Calculated properties

With MACE-MPA-0 (machine-learned potential), we obtain for L10 NiFe (P4/mmm) (+1% uniaxial deformation along [100]) a strain-induced change in total energy of 0.871 meV/atom and a longitudinal stress in uniaxial tension (+) or compression (−) of 2.414 GPa.
With PET-OMat-S+D3(BJ) (machine-learned potential), we obtain for CaMgAsI (Pmm2) (ε_biax = +2% in the (001) plane) a strain-induced change in total energy of 2.451 meV/atom and a mean in-plane normal stress in the tension-positive convention of 0.557 GPa.
With SevenNet-l3i5 (machine-learned potential), we obtain for HfSnO4 (P2/c) (ε_biax = -1.2% in the (010) plane) a strain-induced change in total energy of 2.202 meV/atom and a mean in-plane normal stress in the tension-positive convention of -2.078 GPa.
With PET-OMAD-S (machine-learned potential), we obtain for W5Si3 (I4/mcm) (+2% uniaxial strain along [001]) a strain-induced change in total energy of 5.102 meV/atom and a longitudinal stress in uniaxial tension (+) or compression (−) of 5.587 GPa.
With PBE, we obtain for rock-salt ScN (+3% strain along [001], no Poisson relaxation) a strain-induced change in total energy of 10.57 meV/atom and a longitudinal stress in uniaxial tension (+) or compression (−) of 9.818 GPa.
Calculations on Al2PSb (P3m1) (-0.5% uniaxial deformation along [11-20]) with PBEsol yield a strain-induced change in total energy of 0.185 meV/atom and a longitudinal stress in uniaxial tension (+) or compression (−) of -0.482 GPa.
Calculations on PtNi3 (Cmmm) (sheared by +4.5% between the [010] and [100] axes) with MEAM (force field) yield a strain-induced change in total energy of 7.429 meV/atom and a shear component of the stress tensor of 4.361 GPa.
Calculations on Zr2NbO6 (P-3m1) (ε_biax = +3% in the (0001) plane) with PBE (remark: doubtful) yield a strain-induced change in total energy of 14.88 meV/atom.
Calculations on WGeSi (Cmcm) (ε_biax = +2% in the (010) plane) with PBE yield a strain-induced change in total energy of 14.55 meV/atom and a mean in-plane normal stress in the tension-positive convention of 8.210 GPa.
With PET-MAD-S 1.6 (machine-learned potential), we obtain for TiTaC2 (R3m) (ε_biax = -2% in the (0001) plane) a strain-induced change in total energy of 11.74 meV/atom and a mean in-plane normal stress in the tension-positive convention of -7.154 GPa.
With PET-MAD-S 1.6 (machine-learned potential), we obtain for AsRuO3 (R3m) (ε_biax = +1.6% in the (0001) plane) a strain-induced change in total energy of 3.809 meV/atom and a mean in-plane normal stress in the tension-positive convention of 2.883 GPa.
Calculations on TlSe-type InGaSe2 (ε_biax = -1.5% in the (100) plane) with PET-OMAD-S (machine-learned potential) yield a strain-induced change in total energy of 2.355 meV/atom and a mean in-plane normal stress in the tension-positive convention of -1.076 GPa.
Calculations on AgCu (P4/mmm) (+1.5% uniaxial deformation along [001]) with EAM (force field) yield a strain-induced change in total energy of 0.822 meV/atom and a longitudinal stress in uniaxial tension (+) or compression (−) of 1.212 GPa.
Calculations on Cd6S3Se2Te (P31m) (-1.5% uniaxial deformation along [1-100]) with PET-OMAD-S (machine-learned potential) yield a strain-induced change in total energy of 0.897 meV/atom and a longitudinal stress in uniaxial tension (+) or compression (−) of -0.686 GPa.
Calculations on PtNiGe2 (Pmc2_1) (-1.2% uniaxial deformation along [010]) with PET-OMat-S (machine-learned potential) yield a strain-induced change in total energy of 0.711 meV/atom and a longitudinal stress in uniaxial tension (+) or compression (−) of -1.274 GPa.
Calculations on InSb-I (-2% uniaxial deformation along [110]) with WC yield a strain-induced change in total energy of 2.729 meV/atom and a longitudinal stress in uniaxial tension (+) or compression (−) of -1.152 GPa.
With PBEsol, we obtain for wurtzite MgTe (P63mc) (+2.4% biaxial strain in the (0001) plane, other dimensions held) a strain-induced change in total energy of 9.437 meV/atom and a mean in-plane normal stress in the tension-positive convention of 1.819 GPa.
Calculations on Pt4Ni2Ge3 (Amm2) (-1% uniaxial deformation along [001]) with PET-OMat-S (machine-learned potential) yield a strain-induced change in total energy of 0.392 meV/atom and a longitudinal stress in uniaxial tension (+) or compression (−) of -0.799 GPa.
With PBE+D3(BJ), we obtain for rutile MgF2 (P4_2/mnm) (ε_biax = +0.5% in the (001) plane) a strain-induced change in total energy of 0.115 meV/atom and a mean in-plane normal stress in the tension-positive convention of 0.910 GPa.
With PBE+D3(BJ), we obtain for AgInBi (Imm2) (-1% uniaxial deformation along [010]) (remark: doubtful) a strain-induced change in total energy of 0.297 meV/atom.
Calculations on HfZrN2 (P4/mmm) (ε_biax = +1.6% in the (001) plane) with PET-MAD-S 1.6 (machine-learned potential) yield a strain-induced change in total energy of 9.921 meV/atom and a mean in-plane normal stress in the tension-positive convention of 8.015 GPa.
With PET-MAD-S 1.6 (machine-learned potential), we obtain for B2 CoAl (ε_biax = -0.5% in the (110) plane) a strain-induced change in total energy of 0.748 meV/atom and a mean in-plane normal stress in the tension-positive convention of -2.117 GPa.
With SevenNet-l3i5 (machine-learned potential), we obtain for Ga3PAs2 (Cm) (+2.4% uniaxial strain along [001]) a strain-induced change in total energy of 3.127 meV/atom and a longitudinal stress in uniaxial tension (+) or compression (−) of 1.881 GPa.
With MEAM (force field), we obtain for MnFe2Ni9 (P-3m1) (ε_biax = +1.5% in the (0001) plane) a strain-induced change in total energy of 5.132 meV/atom and a mean in-plane normal stress in the tension-positive convention of 4.691 GPa.